Q: What does DFT-LDA give for Al substituting for Ga (next to 1 Ga, 1 S and 2 Te) in a sheet of Ga3TeSeS (16.7% Al) (remark: doubtful)?
A: The electron affinity is 4.15 eV.

Q: What does r2SCAN meta-GGA give for a thin film exposing the (100) face of Rb2NiSb2 (about 7 Å thick (on the ordered crystal's own axes), with P for the outermost Sb)?
A: The electron affinity is 0.82 eV.

Task: estimate the HSE06 hybrid DFT result for the (100) surface of BeCdSe2 [Pna21] (13.5 Å film).
Answer: electron affinity 3.50 eV

Task: estimate the HSE06 hybrid DFT result for a (001) slab of KRuO4 [I4_1/a, #88] (12.6 Å film) (remark: doubtful).
Answer: electron affinity 5.18 eV

Q: What does HISS give for a (100) slab of Mg2CdZnSe4 [I-42m, #121] (11.8 Å film)?
A: The electron affinity is 5.13 eV.

Task: estimate the HSE12 result for a (10-10) slab of Cd2ZnS3 [P6_3mc, #186] (3.5 Å film).
Answer: electron affinity 3.05 eV

Q: What does TASK give for the (110) surface of YTaN2O [Pmc21] (12.5 Å film)?
A: The electron affinity is 2.41 eV.

Task: estimate the GGA-PBEsol result for a (001) slab of InGaTe3 [P2_1/c, #14] (11.0 Å film).
Answer: electron affinity 4.30 eV

Q: What does r2SCAN+D3(BJ) give for a (010) slab of Ga2AlPAs2 [Imm2, #44] (7.9 Å film)?
A: The electron affinity is 4.06 eV.

Task: estimate the r2SCAN meta-GGA result for a (110) slab of HgZnSSe [P222_1, #17] (16.3 Å film).
Answer: electron affinity 4.57 eV

Q: What does GGA-PBEsol give for a (001) slab of RhTaO4 [P2/c, #13] (10.2 Å film)?
A: The electron affinity is 5.61 eV.

Task: estimate the r2SCAN+SOC result for a (11-20) slab of FrLuS2 [R-3m, #166] (6.0 Å film).
Answer: electron affinity 1.83 eV

Q: What does HSE06 hybrid DFT give for a (111) film of Rb2ZrBr6 (about 12 Å thick (on the ordered crystal's own axes), with Tl for the outermost Rb)?
A: The electron affinity is 3.71 eV.

Task: estimate the r2SCAN meta-GGA result for a (110) slab of Rb3CoH6 [Fm-3m, #225] (6.0 Å film).
Answer: electron affinity 0.92 eV

Q: What does HSE06 hybrid DFT give for a freestanding sheet of Mn2NiO8 [P-3, #147] (1 layer)?
A: The electron affinity is 6.78 eV.

Q: What does HSE06 hybrid DFT give for a (010) slab of In3PSb2 [Cm, #8] (20.1 Å film)?
A: The electron affinity is 4.04 eV.